formula; system; method; remark; result
Ge vacancy near the interface of SiO2 on relaxed Si0.75Ge0.25(001); in the Si0.75Ge0.25, 7.9 Å away from interface 1, site bonded to 1 germanium and 3 silicon atoms; TASK; "one site in one model; the same calculation in HSE06 missed its lab check"; "effective correlation energy U (charge +1) 0.48 eV; effective correlation energy U (charge 0) 0.32 eV"
V_Si near the interface of Si0.75Ge0.25 grown pseudomorphically on Si(001); 0.7 Å into the Si from interface 1, at a site bonded to 4 Si; r2SCAN; "one site in one model; a nearby site is lower; a lower state of another sort isn't counted; the same calculation in HSE06 missed its lab check"; "effective correlation energy U (charge +1) 0.11 eV; effective correlation energy U (charge 0) 0.43 eV; effective correlation energy U (charge -1) 0.05 eV"
oxygen interstitial (O_i) in amorphous In-Ga oxide with In:Ga = 1:5; at a site where it rests at charge 0 as a peroxide ion, with O bonded to Ga at 1.96 Å, Ga at 1.98 Å, and O bonded to In at 2.06 Å, In at 2.26 Å; HISS; "a learned potential made the glass; not checked against measurements, and a related check on crystals missed; a single hole may be bound too weakly; one site in one model"; effective correlation energy U -1.11 eV
N on O's site in amorphous In-Ga-Zn oxide (In:Ga:Zn = 2:1:1); at an O site originally bonded to In at 2.10 Å, In at 2.17 Å, In at 2.19 Å, In at 2.38 Å; HISS; "a learned potential made the glass; not checked against measurements, and a related check on crystals missed; a single hole may be bound too weakly; one site in one model; includes a lasting rearrangement of the glass"; effective correlation energy U 0.07 eV
Hf_i near the m-HfO2(001)/a-SiO2 interface; 1.1 Å from interface 2 in a-SiO2, bonded to 5 O for q = +4 and to 6 O for q = -2; HISS; "one site in one model; includes a wider rearrangement of the stack; the defect moves or rebonds away from this site; not converged with the cell's size; the same calculation in HSE06 missed its lab check"; effective correlation energy U (charge +3) -1.38 eV
Ga on As's site near the interface of pseudomorphic Al0.25Ga0.75As on GaAs(001); in the Al0.25Ga0.75As, 4.9 Å away from interface 1, site bonded to 1 aluminum and 3 gallium atoms; HSE06; "one site in one model; not converged with the cell's size; this method missed its lab check"; effective correlation energy U (charge +1) 0.22 eV
interstitial H near the interface of nitrided SiO2 on 4H-SiC(11-20); within amorphous SiO2, 3.8 Å off interface 2, attached to 1 N in charge state q = +1, to 1 Si in charge state q = -1; r2SCAN; "one site in one model; its depth differs with its charge; the same calculation in HSE06 missed its lab check"; effective correlation energy U (charge 0) -2.47 eV
O-vacancy defect near the interface between Al2O3 and Al0.25Ga0.75N(0001); z = 0.8 Å into the a-Al2O3 from interface 1, Al0.25Ga0.75N Ga face (0001) against amorphous Al2O3, coordinated by 2 Al and 1 Ga; TASK; "one site in one model; a nearby site is lower; a lower state of another sort isn't counted; a lower structure may be missing; the same calculation in HSE06 missed its lab check"; effective correlation energy U (charge +1) -0.13 eV
missing O atom near the interface of amorphous SiO2 with amorphous InGaZnO4; distance to interface 1 = 5.6 Å, in a-SiO2, Si coordination number 2; HISS; "one site in one model; not converged with the cell's size; the same calculation in HSE06 missed its lab check"; effective correlation energy U (charge +1) 0.47 eV
an N vacancy near the interface of Si4O5N2 on Si(001); 3.7 Å into the amorphous Si4O5N2 from interface 2, at a site bonded to 3 Si; TASK; "one site in one model; the defect moves or rebonds away from this site; the same calculation in HSE06 missed its lab check"; effective correlation energy U (charge 0) -0.94 eV
peroxo species hosting self-trapped holes (charge state +2) in amorphous In-Ga-Zn-O (cation composition 3:2:1); on atoms within a few Å of an O site at the top of the valence band, originally bonded to Zn at 1.90 Å, Ga at 1.90 Å, Zn at 1.97 Å, In at 2.18 Å; r2SCAN; "a learned potential made the glass; not checked against measurements, and a related check on crystals missed; a single hole may be bound too weakly; one site in one model; includes a lasting rearrangement of the glass; the holes would rather be in the valence band"; effective correlation energy U 0.18 eV
O vacancy near the interface between amorphous HfO2 and monolayer WSe2, HfO2 on top; distance to interface 2 = 2.0 Å, in a-HfO2, Hf coordination number 3; HISS; "one site in one model; the defect moves or rebonds away from this site; a lower structure may be missing; the same calculation in HSE06 missed its lab check"; effective correlation energy U (charge +1) -2.17 eV
self-trapped holes (a peroxide at charge +2) in amorphous InGaZnO4 (cooled at 3 K/ps); on atoms within a few Å of an O site at the top of the valence band, originally bonded to Zn at 1.86 Å, In at 2.03 Å, In at 2.10 Å; HSE06 (relaxed in HSE06); "a learned potential made the glass; not checked against measurements, and a related check on crystals missed; one site in one model"; effective correlation energy U -1.11 eV
self-localized holes in the peroxide configuration (q = +2) in an amorphous In-Zn-O network with 1 In to every 1 Zn; location: within a few Å of O (VBM site), original bonds: Zn 1.95 Å, Zn 1.97 Å, Zn 2.16 Å, In 2.17 Å; HSE06 (relaxed in HSE06); "a learned potential made the glass; not checked against measurements, and a related check on crystals missed; one site in one model"; effective correlation energy U -1.08 eV
self-localized holes in the peroxide configuration (q = +2) in an amorphous Ga-Zn-O network with 5 Ga to every 1 Zn; localized within a few Å of an O site at the valence band maximum, originally coordinated by two Ga (1.83, 1.84 Å) and one Zn (2.01 Å); HSE06; "a learned potential made the glass; not checked against measurements, and a related check on crystals missed; a single hole may be bound too weakly; one site in one model; a lower form of another sort isn't counted"; effective correlation energy U -1.63 eV
hydrogen interstitial near the heterointerface of an amorphous Al2O3 film on amorphous InGaZn4O7; within amorphous Al2O3, 4.5 Å off interface 1, attached to 1 O in charge state q = +1, to 2 Al in charge state q = -1; r2SCAN; "one site in one model; the same calculation in HSE06 missed its lab check"; effective correlation energy U (charge 0) -3.47 eV
N_O in amorphous In-Ga-Zn-O (In:Ga:Zn = 2:2:1); at an O position whose bonds measured 1.83 and 1.99 Å to Ga and 2.14 Å to In before the defect was introduced; r2SCAN; "a learned potential made the glass; not checked against measurements, and a related check on crystals missed; a single hole may be bound too weakly; one site in one model"; effective correlation energy U 0.86 eV
nitrogen substituting for oxygen in amorphous indium gallium oxide with In:Ga = 1:2; at an O site originally bonded to Ga at 1.79 Å, Ga at 1.83 Å; HSE06; "a learned potential made the glass; not checked against measurements, and a related check on crystals missed; a single hole may be bound too weakly; one site in one model"; effective correlation energy U -0.20 eV
self-trapped holes (a peroxide at charge +2) in amorphous In-Ga-Zn oxide (In:Ga:Zn = 1:3:2); mean over sites at the top of the valence band; HSE06 (relaxed in HSE06); "a learned potential made the glass; not checked against measurements, and a related check on crystals missed"; effective correlation energy U -0.42 eV
O-vacancy defect near the interface between Al2O3 and GaN(0001); 3.1 Å inside the a-Al2O3 layer, measured from interface 1 with the Ga-face (0001) of GaN, site bonded to 3 Al atoms; TASK; "one site in one model; not converged with the cell's size; a lower structure may be missing; the same calculation in HSE06 missed its lab check"; effective correlation energy U (charge +1) -0.62 eV
peroxide center from intrinsic hole trapping in amorphous In2O3 (q = +2); on atoms up to a few Å from an O site at the VB top, whose original bonds to In measured 2.14, 2.21, 2.31 and 2.31 Å; HSE06; "a learned potential made the glass; not checked against measurements, and a related check on crystals missed; a single hole may be bound too weakly; one site in one model"; effective correlation energy U -0.37 eV
self-trapped holes (a peroxide at charge +2) in amorphous In-Ga-Zn oxide (In:Ga:Zn = 3:1:2); on atoms within a few Å of an O site at the top of the valence band, originally bonded to Zn at 1.86 Å, Zn at 1.92 Å, Zn at 1.96 Å; HSE06 (relaxed in HSE06); "a learned potential made the glass; not checked against measurements, and a related check on crystals missed; one site in one model"; effective correlation energy U -0.36 eV
N_O in amorphous In-Ga-Zn-O (In:Ga:Zn = 1:1:4); original O-site coordination: Ga, Zn and In at 1.83, 1.98 and 2.05 Å, respectively; HISS; "a learned potential made the glass; not checked against measurements, and a related check on crystals missed; a single hole may be bound too weakly; one site in one model"; effective correlation energy U 0.49 eV
interstitial hydrogen close to the interface of a-HfO2 on 1L WS2; 0.4 Å into the monolayer WS2 from interface 2, bonded to 1 O at charge +1, bonded to 1 Hf at charge -1; HSE06+D3(BJ); "one site in one model; this method missed its lab check"; effective correlation energy U (charge 0) -3.35 eV
O_i defect in amorphous In-Ga-Zn oxide, cation ratio In:Ga:Zn = 1:1:2; site with a peroxo group for q = 0, binding Ga (1.94 Å) and two Zn (1.98, 2.24 Å) through one O, and two Zn (2.09, 2.22 Å) through the other; DD-PBE0; "a learned potential made the glass; not checked against measurements, and a related check on crystals missed; a single hole may be bound too weakly; one site in one model"; effective correlation energy U -0.94 eV
interstitial O in amorphous In-Ga-Zn oxide (In:Ga:Zn = 1:2:1); at a site where it rests at charge 0 as a peroxide ion, with O bonded to Zn at 2.00 Å, Zn at 2.03 Å, Zn at 2.14 Å, and O bonded to Ga at 2.03 Å; HISS; "a learned potential made the glass; not checked against measurements, and a related check on crystals missed; a single hole may be bound too weakly; one site in one model"; effective correlation energy U -1.39 eV
an O vacancy near the interface of amorphous Al2O3 on amorphous SiO2; 5.2 Å into the amorphous Al2O3 from interface 1, at a site bonded to 4 Al; HSE06; "one site in one model; not converged with the cell's size; this method missed its lab check"; effective correlation energy U (charge -1) -0.57 eV
an N dangling bond (backed by two Si) near the interface of SiO2 on Si3N4 (model 2); 1.2 Å into the amorphous Si3N4 from interface 2; HISS; "one site in one model; the same calculation in HSE06 missed its lab check"; effective correlation energy U (charge 0) 1.65 eV
nitrogen substituting for oxygen in amorphous indium zinc oxide with In:Zn = 2:1; original O-site coordination: 1 Zn + 3 In at 1.98, 2.12, 2.12 and 2.59 Å, respectively; r2SCAN; "a learned potential made the glass; not checked against measurements, and a related check on crystals missed; a single hole may be bound too weakly; one site in one model; in a larger cell the conduction band may take its electrons"; effective correlation energy U 0.38 eV
hydrogen interstitial near the heterointerface of an amorphous HfO2 film on amorphous InGaZnO4; 1.9 Å from interface 1 in a-InGaZnO4, bonded to 1 O for q = +1 and to 1 O for q = -1; HSE06; "one site in one model; the H stays a proton, with its electrons on the stack's own atoms; a charge may be bound only by the small cell; its depth differs with its charge; this method missed its lab check"; effective correlation energy U (charge 0) -0.68 eV
an N dangling bond (backed by two Si) near the interface of Si3N4 on Si(111); 0.8 Å into the amorphous Si3N4 from interface 1; r2SCAN; "one site in one model; a nearby site is lower; a lower state of another sort isn't counted; the same calculation in HSE06 missed its lab check"; effective correlation energy U (charge 0) 1.56 eV
V_Si near the interface of Si0.5Ge0.5 grown pseudomorphically on Si(001); site bonded to 1 Ge + 3 Si, 0.7 Å into Si from interface 1; r2SCAN; "one site in one model; a nearby site is lower; a lower state of another sort isn't counted; the same calculation in HSE06 missed its lab check"; effective correlation energy U (charge +1) 0.10 eV